Ti2Pt2Au in P4/mbm, No. 127, 197Au Mössbauer resonance / DFT (r2SCAN) / gold quadrupole splitting Δ: 1.95 mm/s / principal EFG component V_zz at the Au site: 18.4 ×10²¹ V/m² / asymmetry parameter of the electric field gradient at Au: 0.00
Ti2VAu in Ama2, No. 40, 197Au Mössbauer resonance / DFT (r2SCAN) / gold quadrupole splitting Δ: 0.39 mm/s / principal EFG component V_zz at the Au site: 3.41 ×10²¹ V/m² / asymmetry parameter of the electric field gradient at Au: 0.69
CaAuGa3 in I4mm, No. 107, 197Au Mössbauer resonance / DFT (r2SCAN) / gold quadrupole splitting Δ: -1.87 mm/s / principal EFG component V_zz at the Au site: -17.6 ×10²¹ V/m² / asymmetry parameter of the electric field gradient at Au: 0.00
Ir2Cu2Zn5 in P-1, No. 2, 193Ir Mössbauer resonance / DFT (r2SCAN) / iridium quadrupole splitting Δ: -1.31 mm/s / principal EFG component V_zz at the Ir site: -7.43 ×10²¹ V/m² / asymmetry parameter of the electric field gradient at Ir: 0.95
CaIrZn4 in Pmma, No. 51, 193Ir Mössbauer resonance / DFT (r2SCAN) / iridium quadrupole splitting Δ: -2.11 mm/s / principal EFG component V_zz at the Ir site: -13.6 ×10²¹ V/m² / asymmetry parameter of the electric field gradient at Ir: 0.19
NiIr2Zn in C2/m, No. 12, 193Ir Mössbauer resonance / DFT (r2SCAN) / iridium quadrupole splitting Δ: 0.93 mm/s / principal EFG component V_zz at the Ir site: 6.01 ×10²¹ V/m² / asymmetry parameter of the electric field gradient at Ir: 0.02
Ca2Ir in I4/mcm, No. 140, 193Ir Mössbauer resonance / DFT (r2SCAN) / iridium quadrupole splitting Δ: -4.37 mm/s / principal EFG component V_zz at the Ir site: -28.3 ×10²¹ V/m² / asymmetry parameter of the electric field gradient at Ir: 0.00
IrPd2Al4 in Cmmm, 193Ir Mössbauer spectrum / DFT (r2SCAN) / iridium quadrupole splitting Δ: -0.65 mm/s / principal EFG component V_zz at the Ir site: -3.90 ×10²¹ V/m² / asymmetry parameter of the electric field gradient at Ir: 0.70
Au6In in R-3, No. 148, 197Au Mössbauer resonance / DFT (r2SCAN) / gold quadrupole splitting Δ: -0.70 mm/s / principal EFG component V_zz at the Au site: -5.88 ×10²¹ V/m² / asymmetry parameter of the electric field gradient at Au: 0.86
Y2Ir3AuGe4 in P-4m2, No. 115, 197Au Mössbauer resonance / DFT (r2SCAN) / gold quadrupole splitting Δ: 1.24 mm/s / principal EFG component V_zz at the Au site: 11.7 ×10²¹ V/m² / asymmetry parameter of the electric field gradient at Au: 0.00
PtAu2F8 in P21/c, No. 14, 197Au Mössbauer resonance / DFT (r2SCAN) / gold quadrupole splitting Δ: -2.41 mm/s / principal EFG component V_zz at the Au site: -22.6 ×10²¹ V/m² / asymmetry parameter of the electric field gradient at Au: 0.16
CaIrF5 in C2/c, No. 15, 193Ir Mössbauer resonance / DFT (r2SCAN) / iridium quadrupole splitting Δ: -3.81 mm/s / principal EFG component V_zz at the Ir site: -22.7 ×10²¹ V/m² / asymmetry parameter of the electric field gradient at Ir: 0.75